DFT results

An O atom (of a hydroxyl; neighbours In at 2.13 Å (which has 5 O), In at 2.27 Å (6 O); H at 0.969 Å; 0.97 Å from the defect) at interstitial H (charge -1; as a hydroxyl; nearest metals In at 2.6 Å, In at 2.7 Å, Zn at 2.8 Å, Ga at 2.8 Å and Zn at 3.2 Å) in amorphous In-Ga-Zn oxide (In:Ga:Zn = 2:1:1) was studied in r²SCAN (remark: such values missed their lab check; a learned potential made the glass; it may ionize in a larger cell; metals trap two of the electrons, and in HSE06 such forms are almost never as stable as charge +1; the sign means little, as η is near 1), where its ¹⁷O quadrupolar coupling constant C_Q equals 7.01 MHz and its η (EFG) equals 0.86.
An O atom (bonded to 1 In, 2 Ga and 1 Zn; 3.80 Å from the defect) at an O vacancy (charge 0; the missing O was bonded to 3 In; nearest metals In at 1.7 Å, In at 2.1 Å, In at 2.4 Å, Ga at 2.9 Å and Ga at 3.5 Å) in amorphous InGaZnO₄ generated with a cooling rate of 3 K/ps was studied in r²SCAN (remark: such values missed their lab check; a learned potential made the glass), where its ¹⁷O quadrupolar coupling constant C_Q equals -2.40 MHz and its η (EFG) equals 0.37.
An O atom (bonded to 4 In at 2.12 to 2.48 Å) in glassy In₂O₃ (defect-free, quenched sample 1) was studied in LAK on r2SCAN geometries (remark: such values missed their lab check; a learned potential made the glass), where its ¹⁷O quadrupolar coupling constant C_Q equals 2.54 MHz.
Within HSE06 on r2SCAN geometries, an O atom (bonded to 2 In and 1 Ga; to 3 In and 1 Ga without the defect; 2.48 Å from the defect) at an O vacancy (charge +2; the missing O was bonded to 3 In and 1 Ga; nearest metals In at 2.4 Å, In at 2.4 Å, In at 2.7 Å, Ga at 3.0 Å and Ga at 3.5 Å) in a-InGaO (In:Ga = 3:1) (remark: such values missed their lab check; a learned potential made the glass; includes a lasting rearrangement of the glass; the sign means little, as η is near 1) is found to have a ¹⁷O quadrupolar coupling constant C_Q of 4.85 MHz.
An O atom (bonded to 2 In and 1 Zn; 2.84 Å from the defect) at an O vacancy (charge +2; the missing O was bonded to 2 In and 2 Zn; nearest metals Zn at 1.9 Å, In at 2.2 Å, In at 2.3 Å, Zn at 2.6 Å and Ga at 3.2 Å) in amorphous phase of In-Ga-Zn-O with 5:1:6 cation stoichiometry was studied in LAK on r2SCAN geometries (remark: such values missed their lab check; a learned potential made the glass), where its ¹⁷O quadrupolar coupling constant C_Q equals 4.34 MHz.
An O atom (bonded to 4 In at 2.09 to 2.27 Å) in amorphous phase of In-Ga-Zn-O with 10:1:1 cation stoichiometry (defect-free, quenched sample 4) was studied in LAK on r2SCAN geometries (remark: such values missed their lab check; a learned potential made the glass), where its ¹⁷O quadrupolar coupling constant C_Q equals -1.58 MHz.
An O atom (bonded to 1 In and 2 Zn at 1.87 to 2.08 Å) in amorphous In-Ga-Zn oxide (In:Ga:Zn = 2:1:2) (defect-free, quenched sample 4) was studied in r²SCAN (remark: such values missed their lab check; a learned potential made the glass), where its ¹⁷O quadrupolar coupling constant C_Q equals 4.26 MHz and its η (EFG) equals 0.28.
An O atom (bonded to 4 Zn at 1.92 to 2.03 Å) in amorphous phase of In-Ga-Zn-O with 1:1:4 cation stoichiometry (defect-free, quenched sample 1) was studied in HSE06 on r2SCAN geometries (remark: such values missed their lab check; a learned potential made the glass), where its ¹⁷O quadrupolar coupling constant C_Q equals -2.21 MHz.
Within HSE06 on r2SCAN geometries, an O atom (bonded to 1 In and 2 Ga at 1.82 to 2.34 Å) in amorphous phase of In-Ga-Zn-O with 2:2:1 cation stoichiometry (defect-free, quenched sample 7) (remark: such values missed their lab check; a learned potential made the glass) is found to have a ¹⁷O quadrupolar coupling constant C_Q of -4.91 MHz.
An O atom (bonded to 2 In and 1 Zn at 1.97 to 2.11 Å) in amorphous phase of In-Ga-Zn-O with 3:1:2 cation stoichiometry (defect-free, quenched sample 7) was studied in HSE06 on r2SCAN geometries (remark: such values missed their lab check; a learned potential made the glass), where its ¹⁷O quadrupolar coupling constant C_Q equals 4.64 MHz.
Within r²SCAN, an O atom (bonded to 2 Ga and 1 Zn; 2.63 Å from the defect) at an O vacancy (charge +2; the missing O was bonded to 2 In, 1 Ga and 1 Zn; nearest metals In at 2.1 Å, Ga at 2.2 Å, Zn at 2.5 Å, Zn at 3.6 Å and In at 3.6 Å) in amorphous In-Ga-Zn oxide (In:Ga:Zn = 1:3:2) (remark: such values missed their lab check; a learned potential made the glass) is found to have a ¹⁷O quadrupolar coupling constant C_Q of -3.05 MHz and a η (EFG) of 0.60.
An O atom (bonded to 4 Zn at 1.91 to 2.03 Å) in amorphous Ga-Zn oxide (Ga:Zn = 1:2) (defect-free, quenched sample 2) was studied in LAK on r2SCAN geometries (remark: such values missed their lab check; a learned potential made the glass), where its ¹⁷O quadrupolar coupling constant C_Q equals 1.23 MHz.
An O atom (bonded to 2 In and 1 Ga at 1.86 to 2.14 Å) (the lower in coupling of 2 such) in amorphous In-Ga oxide (In:Ga = 2:1) (defect-free, quenched sample 2) was studied in HSE06 on r2SCAN geometries (remark: such values missed their lab check; a learned potential made the glass), where its ¹⁷O quadrupolar coupling constant C_Q equals 3.14 MHz.
An O atom (bonded to 2 In and 1 Ga; 3.89 Å from the defect) at interstitial H (charge -1; as a hydroxyl; nearest metals In at 2.4 Å, Ga at 2.5 Å, In at 2.5 Å, In at 2.7 Å and Ga at 3.0 Å) in amorphous In-Ga oxide (In:Ga = 1:1) was studied in r²SCAN (remark: such values missed their lab check; a learned potential made the glass; metals trap two of the electrons, and in HSE06 such forms are almost never as stable as charge +1; includes a lasting rearrangement of the glass), where its ¹⁷O quadrupolar coupling constant C_Q equals 4.22 MHz and its η (EFG) equals 0.80.
Within HSE06 on r2SCAN geometries, an O atom (bonded to 1 In and 2 Ga at 1.85 to 2.23 Å) (the higher in coupling of 2 such) in amorphous In-Ga-Zn oxide (In:Ga:Zn = 1:2:1) (defect-free, quenched sample 1) (remark: such values missed their lab check; a learned potential made the glass) is found to have a ¹⁷O quadrupolar coupling constant C_Q of 5.06 MHz.
An O atom (bonded to 2 In and 2 Ga at 1.92 to 2.36 Å) in amorphous In-Ga-Zn oxide (In:Ga:Zn = 2:3:1) (defect-free, quenched sample 1) was studied in r²SCAN (remark: such values missed their lab check; a learned potential made the glass), where its ¹⁷O quadrupolar coupling constant C_Q equals 2.44 MHz and its η (EFG) equals 0.74.
Within LAK on r2SCAN geometries, an O atom (bonded to 3 Ga at 1.86 to 1.97 Å) in glassy Ga₂O₃ (defect-free, quenched sample 3) (remark: such values missed their lab check; a learned potential made the glass) is found to have a ¹⁷O quadrupolar coupling constant C_Q of 5.58 MHz.
An O atom (bonded to 2 In and 2 Ga; 3.08 Å from the defect) at an O vacancy (charge 0; the missing O was bonded to 2 In and 1 Ga; nearest metals Ga at 1.6 Å, In at 1.9 Å, In at 2.4 Å, Ga at 3.0 Å and Ga at 3.4 Å) in a-InGaO (In:Ga = 1:2) was studied in r²SCAN (remark: such values missed their lab check; a learned potential made the glass), where its ¹⁷O quadrupolar coupling constant C_Q equals -2.09 MHz and its η (EFG) equals 0.33.
Within LAK on r2SCAN geometries, an O atom (bonded to 1 In, 1 Ga and 1 Zn; to 1 In, 2 Ga and 1 Zn without the defect; 2.93 Å from the defect) at an O vacancy (charge +2; the missing O was bonded to 3 In and 1 Ga; nearest metals In at 2.0 Å, In at 2.4 Å, In at 2.7 Å, Ga at 2.9 Å and In at 3.2 Å) in amorphous phase of In-Ga-Zn-O with 4:2:3 cation stoichiometry (remark: such values missed their lab check; a learned potential made the glass) is found to have a ¹⁷O quadrupolar coupling constant C_Q of 6.37 MHz.
Within r²SCAN, an O atom (bonded to 3 In and 1 Zn at 2.01 to 2.27 Å) in a-InZnO (In:Zn = 5:1) (defect-free, quenched sample 1) (remark: such values missed their lab check; a learned potential made the glass) is found to have a ¹⁷O quadrupolar coupling constant C_Q of -2.57 MHz and a η (EFG) of 0.58.
An O atom (neighbours Ga at 1.79 Å (which has 4 O), In at 2.15 Å (6 O), In at 2.16 Å (6 O); 3.67 Å from the defect) at an O vacancy (charge 0; the missing O was bonded to 1 In and 2 Zn; nearest metals In at 1.2 Å, Zn at 2.3 Å, Zn at 2.4 Å, In at 3.0 Å and Zn at 3.1 Å) in amorphous In-Ga-Zn oxide (In:Ga:Zn = 2:1:3) was studied in LAK on r2SCAN geometries (remark: such values missed their lab check; a learned potential made the glass; includes a lasting rearrangement of the glass), where its ¹⁷O quadrupolar coupling constant C_Q equals 3.91 MHz and its η (EFG) equals 0.45.
An O atom (bonded to 3 In and 1 Zn; 3.97 Å from the defect) at interstitial H (charge -1; as a hydroxyl; nearest metals Zn at 2.3 Å, In at 2.5 Å, In at 2.6 Å, In at 2.6 Å and In at 2.8 Å) in amorphous phase of In-Ga-Zn-O with 4:1:1 cation stoichiometry was studied in LAK on r2SCAN geometries (remark: such values missed their lab check; a learned potential made the glass; it may ionize in a larger cell; metals trap two of the electrons, and in HSE06 such forms are almost never as stable as charge +1), where its ¹⁷O quadrupolar coupling constant C_Q equals 3.93 MHz.
An O atom (bonded to 3 In and 1 Zn; 2.80 Å from the defect) at an O vacancy (charge 0; the missing O was bonded to 2 In and 2 Zn; nearest metals Zn at 1.6 Å, In at 2.0 Å, Zn at 2.1 Å, In at 2.3 Å and Zn at 3.4 Å) in amorphous In-Zn oxide (In:Zn = 1:1) was studied in r²SCAN (remark: such values missed their lab check; a learned potential made the glass; it may ionize in a larger cell), where its ¹⁷O quadrupolar coupling constant C_Q equals -2.69 MHz and its η (EFG) equals 0.83.
An O atom (bonded to 2 In and 2 Zn; 3.20 Å from the defect) at an O vacancy holding one H (charge +1; as H on metal; the missing O was bonded to 2 In and 2 Zn; nearest metals In at 1.9 Å, Zn at 2.5 Å, In at 2.6 Å, Zn at 3.0 Å and Zn at 3.4 Å) in amorphous phase of In-Ga-Zn-O with 1:1:2 cation stoichiometry was studied in r²SCAN (remark: such values missed their lab check; a learned potential made the glass), where its ¹⁷O quadrupolar coupling constant C_Q equals -0.88 MHz and its η (EFG) equals 0.69.